Simulation summary

Ca1 O8 P2 Sn1 (C2/m, No. 12) by DFT-r2SCAN -> elastic stiffness C44 67.8 GPa, elastic stiffness C55 52.0 GPa, elastic stiffness C66 45.5 GPa, elastic stiffness C15 -25.9 GPa, elastic stiffness C25 -19.8 GPa, elastic stiffness C35 -14.6 GPa
Ge1 P4 Sr4 (P-43n, No. 218) by DFT-HSE06 -> calculated Eg (direct) 1.75 eV, calculated SOC-corrected band gap 1.73 eV
ordered LaIn0.25Al0.75 (R-3m, No. 166) by DFT-r2SCAN -> Bader partial charge averaged over La sites 1.13 e, Bader partial charge averaged over In sites -1.09 e, Bader partial charge averaged over Al sites -1.14 e
Ca2 Ge4 Mn1 Ni3 (P-4m2, No. 115) by DFT-r2SCAN -> Ge 4p orbital occupancy per atom 3.3, centroid of the occupied Ge 4p PDOS (EF = 0) -3.11 eV
Gd4Ni6Al23 (C2/m) by DFT-r2SCAN -> magnetization M 0.00 μB/atom
Cu3 Mg9 Y1 (C2/m, No. 12) by DFT-r2SCAN -> plasma frequency ωp 4.60 eV, root mean square (RMS) electron velocity on the Fermi surface 5.41 ×10⁵ m/s, ρ·λ 14.0 ×10⁻¹⁶ Ω m², lowest Drude plasma frequency 4.43 eV, largest principal plasma frequency 4.73 eV, resistivity × MFP along the best axis 13.3 ×10⁻¹⁶ Ω m²
Cd1 Cs6 S4 (P63mc, No. 186) by DFT-HSE06 -> calculated E_gap 2.80 eV
USe2Cl2 (C2/m) by r²SCAN+rVV10 -> E_hull 0.0 meV per atom, cohesive energy of the solid 4.41 eV atom⁻¹, density 5.54 g/cc, formation energy with SOC -1.598 eV atom⁻¹